Simulation summary

Compound  Symmetry  System  Theory  DOS within ~0.4 eV of E_F [states/eV per atom]
LiCaCu4  Cmmm, no. 65  Zr replacing Ca (Zr_Ca), biaxial ε_∥ = +0.5% in (100) ∥ {11-20}_hex of the parent lattice, 16.7% Zr-doped  PBEsol  0.458